Computed values

Si2Te3 (space group #162) was studied in LDA, where its electronic DOS in a window of about ±0.4 eV centered on the Fermi energy equals 0.282 states/eV per atom, its shear modulus (VRH average) equals 14.75 GPa, its Young's modulus E in the Hill approximation equals 38.83 GPa, its elastic modulus C11 equals 90.32 GPa, its elastic modulus C12 equals 35.65 GPa and its elastic modulus C13 equals 17.14 GPa.
Mn2AlSi (space group Immm) was studied in LDA, where its electronic DOS in a window of about ±0.4 eV centered on the Fermi energy equals 0.740 states/eV per atom, its spin polarization P close to the Fermi level equals -34.93 % and its maximum site-projected spin moment equals 1.811 Bohr magnetons.